Calculated properties

[DFT (r2SCAN)] amorphous InGaZnO4 of low density (5.24 g/cm³), 22 O atoms (those within 4 Å of the defect) at an O vacancy with one H 4.2 Å away (charge -1; as H on metal; the missing O was bonded to 2 In and 1 Zn; the metals nearest to the vacant site are In at 1.6 Å, In at 1.8 Å, Zn at 2.2 Å, Zn at 2.6 Å and In at 3.4 Å) (remark: not checked against measurements; a learned potential made the glass; metals trap two of the electrons, and in HSE06 such forms are almost never as stable as charge +1; without the cell's charged background, about 0.2 eV higher per unit of positive charge): mean initial-state chemical shift in O 1s binding energy with respect to the same sites in the defect-free host = 0.03 eV
[DFT (r2SCAN)] amorphous In-Ga-Zn-O (In:Ga:Zn = 2:1:2), 11 O atoms (those within 4 Å of the defect) at interstitial H (charge -1; as H on metal; nearest metals Ga at 1.7 Å, In at 1.8 Å, Zn at 3.0 Å, In at 3.0 Å and Zn at 3.1 Å) (remark: not checked against measurements; a learned potential made the glass; usually not the lowest form at this charge; includes a lasting rearrangement of the glass; without the cell's charged background, about 0.2 eV higher per unit of positive charge): mean initial-state chemical shift in O 1s binding energy with respect to the same sites in the defect-free host = -0.05 eV
[DFT (r2SCAN)] amorphous In-Zn mixed oxide with a molar In-to-Zn ratio of 1:2, 24 O atoms (those within 4 Å of the defect) at an O vacancy with two H 4.3 Å away (charge 0; as two H on metals; the missing O was bonded to 4 In; the metals nearest to the vacant site are In at 2.2 Å, In at 2.7 Å, In at 2.7 Å, In at 2.9 Å and Zn at 3.0 Å) (remark: not checked against measurements; a learned potential made the glass; includes a lasting rearrangement of the glass): mean initial-state chemical shift in O 1s binding energy with respect to the same sites in the defect-free host = -0.13 eV
[DFT (r2SCAN)] amorphous Ga-Zn oxide (Ga:Zn = 5:1), 11 non-hydroxyl O atoms (those within 4 Å of the defect) at interstitial H (charge -1; as a hydroxyl; nearest metals Ga at 2.4 Å, Ga at 2.5 Å, Ga at 2.6 Å, Ga at 3.1 Å and Ga at 3.2 Å) (remark: not checked against measurements; a learned potential made the glass; metals trap two of the electrons; includes a lasting rearrangement of the glass; without the cell's charged background, about 0.2 eV higher per unit of positive charge): mean initial-state chemical shift in O 1s binding energy with respect to the same sites in the defect-free host = 0.11 eV